Calculated properties

Crystal, Space group, Functional, Total-energy difference E − E_P6/mmm [meV atom⁻¹]
tungsten(VI) sulfide, P4/nmm, PET-MAD-S 1.6 (machine-learned potential), 9.06